Simulation summary

cubic Fe3Pt [Pm-3n], point defect W_Fe, 1 in 24
functional: DFT-PBEsol
density of states N(E) averaged over approximately E_F ± 0.4 eV: 0.936 states/eV per atom
spin polarization near the Fermi level: -41.87 %
net magnetic moment of the simulation cell (spin only): 62.27 Bohr magnetons
maximum site-projected spin moment: 2.744 Bohr magnetons

tetragonal NbCo9Al2 [P4/mmm], point defect Vac_Co^{×} (site 2 of 4), 48-atom cell
functional: DFT-PBEsol
density of states N(E) averaged over approximately E_F ± 0.4 eV: 1.276 states/eV per atom
spin polarization near the Fermi level: -55.73 %
net magnetic moment of the simulation cell (spin only): 35.44 Bohr magnetons
maximum site-projected spin moment: 1.461 Bohr magnetons

tetragonal BeGeAs2 [I-42d], point defect Se_As, 1 in 20
functional: r2SCAN+D3(BJ)
substitutional energy: 0.7 eV

Y3Ir [Pnma], (010) surface, 13.8 Å film
functional: hybrid DFT (HSE06)
remark: doubtful: it includes the strain energy of another functional's geometry
γ_surf: 1.0 J/m²